First-principles data

When Ca11(CN2)2N6 (space group #136) (at a temperature of 300 K) is calculated with DFT-r2SCAN, the median group velocity vg of the heat carriers in the direction of maximum thermal conductivity is 2.3 km/s and the median relaxation time of heat-carrying phonons along the highest-κ direction is 1.4 ps.

We ran r2SCAN+U on SrMoO3 (space group #12) and found that its percent change in lattice parameter a per 1% change in volume is 0.30, its per cent change in b-axis length for a unit-cell volume change of 1 per cent is 0.44 and its percentage change in lattice constant c for a volume change of 1% is 0.37.